DFT results

compound & system & theory & remark & result \\
\hline
clean (100)-oriented TiN surface & reaction RuO4 → RuO3* + O* at a full inhibitor layer of butanal (bound by butanal → C4H7O* + ½ H2; 5.6 per nm²), 1.78 nm² cell, gas at 10 Pa & transition-state theory on r²SCAN+rVV10 & not checked against measurements; a higher saddle may lie on the way; each molecule is taken to wait as the bound ion; from a constrained structure, not a true saddle; its electronic state is in doubt; other bonds change too; the inhibitors move aside, over an unknown barrier; the top may be a constrained point on the way into the layer; with estimated vibrations & log10 of the back-reaction rate constant in s⁻¹ at 250 °C -53.8 \\
W (110), bare & reaction MoCl5 → MoCl5* (between the inhibitors) at a full inhibitor layer of ethanol (bound by EtOH → C2H5O* + ½ H2; 6.7 per nm²), less one molecule per cell,, 1.48 nm² cell, gas at 10 Pa & transition-state theory on optB88-vdW//r²SCAN+rVV10 & not checked against measurements; each molecule is taken to wait as the bound ion; from a constrained structure, not a true saddle; the inhibitors move aside, over an unknown barrier; the reference layer relaxed to a lower form; the top may be a constrained point on the way into the layer; with estimated vibrations & log10 of the back-reaction rate constant in s⁻¹ at 400 °C -3.6; decadic logarithm of the reaction probability per incident molecule at 400 °C 0.0 \\
a-SiO$_{2}$ slab with 4.1 surface OH per nm² & reaction O-H* + HfCp(NMe2)3 → O-Hf(C5H5)(NMe2)2* + HNMe2 (HfCp(NMe2)3 = (cyclopentadienyl)tris(dimethylamido)hafnium) at a full inhibitor layer of 1,3-dimethylimidazol-2-ylidene (bound by IMe + H* → C5H9N2*; 0.7 per nm²), 1.45 nm² cell, gas at 10 Pa & transition-state theory on r²SCAN+rVV10 & not checked against measurements; an unconfirmed saddle; one patch of a glass that a learned potential made; the slab has a lower form; with estimated vibrations & log10 of the back-reaction rate constant in s⁻¹ at 250 °C 5.2; decadic logarithm of the reaction probability per incident molecule at 250 °C 0.0 \\
a-HfO$_{2}$ slab with 6.7 surface OH per nm² & reaction Hf(NMe2)4 → HfC8H24N4(H)* (in which the surface's O-H bond parts, with what it took from the surface in brackets; Hf(NMe2)4 = tetrakis(dimethylamido)hafnium) at a full inhibitor layer of benzenethiol (bound by PhSH + OH* → C6H5S* + H2O; 4.2 per nm²), 1.19 nm² cell, gas at 10 Pa & transition-state theory on optB88-vdW//r²SCAN+rVV10 & not checked against measurements; a product has no bond to the surface, and might desorb; an unconfirmed saddle; one patch of a glass that a learned potential made; other bonds change too; with estimated vibrations & log10 of the back-reaction rate constant in s⁻¹ at 250 °C -1.8 \\
Ru (0001), bare & reaction HfCp(NMe2)3 → C11H22HfN3* + H* (by C-H scission; HfCp(NMe2)3 = (cyclopentadienyl)tris(dimethylamido)hafnium) at a full inhibitor layer of 2,2,6,6-tetramethyl-3,5-heptanedione (enol) (bound by Hthd → C11H19O2* + ½ H2; 1.9 per nm²), 1.57 nm² cell, gas at 10 Pa & transition-state theory on optB88-vdW//r²SCAN+rVV10 & not checked against measurements; a product has no bond to the surface, and might desorb; with estimated vibrations & log10 of the back-reaction rate constant in s⁻¹ at 250 °C 6.4 \\
Mo (110), bare & reaction Mo(CO)6 → Mo(CO)5* + CO* at a full inhibitor layer of trimethoxy(phenyl)silane (bound by SiPh(OMe)3 → SiC9H13O3* + ½ H2; 1.3 per nm²), 1.54 nm² cell, gas at 10 Pa & transition-state theory on optB88-vdW//r²SCAN+rVV10 & not checked against measurements; from a constrained structure, not a true saddle; with estimated vibrations & log10 of the back-reaction rate constant in s⁻¹ at 250 °C 8.9; decadic logarithm of the reaction probability per incident molecule at 250 °C 0.0 \\
Cu (111), bare & reaction C5H7O2* + NH3 → Hacac + NH2* at a full inhibitor layer of acetylacetone (enol) (bound by Hacac → C5H7O2* + ½ H2; 2.7 per nm²), 1.48 nm² cell, gas at 10 Pa & transition-state theory on optB88-vdW//r²SCAN+rVV10 & r2SCAN+rVV10 missed its lab check on layers' densities and losses; other bonds change too & log10 of the back-reaction rate constant in s⁻¹ at 250 °C 11.8; Arrhenius-form activation energy for release of the gaseous product from the surface at 250 °C 0.56 eV; log10[k$_{des}$(product) (s⁻¹)] at 250 °C 11.6; decadic logarithm of the reaction probability per incident molecule at 250 °C -7.0 \\
bare Pt(111) & reaction Hf(NMe2)4 → C8H23HfN4* + H* (by C-H scission; Hf(NMe2)4 = tetrakis(dimethylamido)hafnium) at a full inhibitor layer of butanethiol (bound by BuSH → C4H9S* + ½ H2; 5.4 per nm²), less one molecule per cell,, 1.67 nm² cell, gas at 10 Pa & transition-state theory on optB88-vdW//r²SCAN+rVV10 & not checked against measurements; a product has no bond to the surface, and might desorb; an unconfirmed saddle; with estimated vibrations & log10 of the back-reaction rate constant in s⁻¹ at 250 °C 6.7 \\
a-Al$_{2}$O$_{3}$ slab with 7.2 surface OH per nm² & reaction O-H* + Mo(NtBu)2(NMe2)2 → O-Mo(NtBu)2(NMe2)* + HNMe2 (Mo(NtBu)2(NMe2)2 = bis(tert-butylimido)bis(dimethylamido)molybdenum) at a full inhibitor layer of acetylacetone (enol) (bound by Hacac + OH* → C5H7O2* + H2O; 3.6 per nm²), 1.11 nm² cell, gas at 10 Pa & transition-state theory on HSE06-D3(BJ)//r²SCAN+rVV10 & not checked against measurements; a surface atom is drawn up, over an unknown barrier; an unconfirmed saddle; one patch of a glass that a learned potential made; the slab has a lower form; with estimated vibrations & log10 of the back-reaction rate constant in s⁻¹ at 250 °C 9.4; decadic logarithm of the reaction probability per incident molecule at 250 °C -20.0 \\
clean TiSi$_{2}$(001) with the C54 structure & reaction RuO4 → Ru* + O* + O* + O* + O* (in which further bonds part too), 1.57 nm² cell, gas at 10 Pa & transition-state theory on r²SCAN+rVV10 & this method missed its lab check on sticking probabilities; a higher saddle may lie on the way; a lower path may exist; other bonds change too; the slab has a lower form & log10 of the back-reaction rate constant in s⁻¹ at 250 °C -5.5; decadic logarithm of the reaction probability per incident molecule at 250 °C 0.0 \\
amorphous WO3 with 4.1 OH per nm² (a model of tungsten's native oxide) & reaction O-H* + Ru(cymene)(chd) → O-Ru(chd)(cymene·H)* (Ru(cymene)(chd) = (1,3-cyclohexadiene)(p-cymene)ruthenium), 1.46 nm² cell, gas at 10 Pa & transition-state theory on optB88-vdW//r²SCAN+rVV10 & r2SCAN+rVV10 missed its lab check on sticking probabilities; a lower path may exist; one patch of a glass that a learned potential made & log10 of the back-reaction rate constant in s⁻¹ at 250 °C -2.1 \\
a-Si$_{3}$N$_{4}$ with 4.3 NH$_{2}$/nm² and 4.3 NH/nm² & reaction C7H5O2* + H* → PhCOOH at a full inhibitor layer of benzoic acid (bound by PhCOOH + NH2* → C7H5O2* + NH3; 4.3 per nm²), 1.16 nm² cell & transition-state theory on ωB97M-V//r²SCAN+rVV10 & r2SCAN+rVV10 missed its lab check on layers' densities and losses; its edge-sharing tetrahedra may be unusually reactive; one patch of a glass that a learned potential made; other bonds change too; the saddle may be that of another motion; the slab has a lower form & log10 of the back-reaction rate constant in s⁻¹ at 250 °C 12.5 \\